First-principles data

formula, space group, system, measured, method, remark, result
C2TlV, "R3m, no. 160", "(11-20) surface plane, 5.2 Å film", -, DFT-LDA, -, valence band maximum below the vacuum level 4.60 eV
Mg3Pd, "Pm-3m, no. 221", "(111) surface plane, 4.8 Å film", -, EAM (force field), -, surface energy σ 0.56 J/m²
ordered PbS0.5Se0.5, "R-3m, no. 166", "neutral antisite Pb on the Se sublattice (PbSe), 28-atom cell", -, DFT-LDA, -, theoretical energy separation between the highest filled and lowest empty states 0.000 eV
LaPd2As2, I4/mmm, "(100) surface, 12.7 Å film", -, DFT-LDA, -, average nearest-neighbour interatomic distance 2.597 Å; separation of the film's two opposite outermost atomic planes 11.02 Å; shortest interatomic distance 2.434 Å
CdBeSeTe, P3m1, -, -, r2SCAN meta-GGA, -, theoretical largest energy gap near the Fermi level 1.682 eV; theoretical energy separation between the highest filled and lowest empty states 1.682 eV
HfZrSnSe6, -, sheet, -, HSE06@PBE, doubtful, theoretical largest energy gap near the Fermi level 0.902 eV
Bi, -, "(11-20) film, about 14 Å thick, with Ge for the outermost Bi", -, DFT (PBE), doubtful, electron work function 4.44 eV
In2SeS, P63mc, "sheet, 2 layers", -, r2SCAN meta-GGA, doubtful, EA 4.65 eV
TlF-I, P4/nmm, "sheet, 1 layer", -, DFT-LDA, -, hole conductivity effective mass (directional harmonic mean) 1.029 m_e
NbO4V, "I41md, no. 109", "substitutional W on the Nb site (W(Nb)), 25% W", -, r2SCAN meta-GGA, -, a-axis lattice constant 6.627 Å; unit-cell parameter c 5.998 Å; mean distance between the dopant and its 6 nearest neighbours 1.940 Å; volumetric strain based on volume per atom -0.331 %
CoIr, "C2/m, no. 12", "(001) surface plane, 8.6 Å film", -, DFT (PBEsol), doubtful, DOS within ~0.2 eV of EF 1.693 states/eV per atom
ordered Zr0.25Hf0.75O2, "P2/m, no. 10", "neutral O vacancy (VO) (site 2 of 4), 24-atom cell, from the pure elements", -, SevenNet-l3i5 (machine-learned potential), -, defect formation energy 6.96 eV
WC-type niobium nitride, "P-6m2, no. 187", "(11-20) surface plane, 5.9 Å film", -, DFT (PBE), -, DOS within ~0.2 eV of EF 0.628 states/eV per atom
AlGa2Li3S3Se3, "Cm, no. 8", "neutral Al self-interstitial (Al(i)), 36-atom cell, from the pure elements", -, rVV10, -, defect formation energy 0.40 eV
CN2Zr3, "P-3m1, no. 164", -, -, DFT (PBE), -, DOS within ~0.4 eV of EF 0.283 states/eV per atom
CdAs2O6, P-31m, "(11-20) surface, 9.8 Å film", -, HSE06@PBE, -, theoretical energy gap 3.04 eV
3R-niobium disulfide, -, "2D slab, 1 layer", -, DFT-LDA, -, DOS within ~0.2 eV of EF 0.910 states/eV per atom
MgZn4S5, R3m, "(11-20) surface, 5.8 Å film", -, DFT (PBE), -, valence band maximum below the vacuum level 6.14 eV
Ta3NbS8, C2/m, "neutral Nb-on-Ta antisite (site 1 of 2), 24-atom cell, from the pure elements", -, optB88-vdW, doubtful: it includes the strain energy of another functional's geometry, defect formation energy -0.04 eV
Ga, Cmce, "(010) surface, 19.1 Å film", -, DFT-LDA, -, DOS within ~0.2 eV of EF 0.438 states/eV per atom
α-Ga2O3, R-3c, "(0001) surface, 6.8 Å film", "bulk Ga2O3 (corundum, R-3c): smallest direct gap 5.32 eV", HSE06@PBE, -, theoretical smallest valence-to-conduction band gap at the same k-point 4.563 eV
AlAsPSc, "Pmn21, no. 31", "(100) surface plane, 6.1 Å film", -, r2SCAN meta-GGA, doubtful: it includes the strain energy of another functional's geometry, surface energy σ 0.75 J/m²
hexagonal CdH2O2, -, "2D slab, 3 layers", -, rev-vdW-DF2, -, conduction-band effective mass 0.31 m_e
TaW2Si6, C2/m, -, -, r2SCAN meta-GGA, -, average volume per atom 13.8 Å³/atom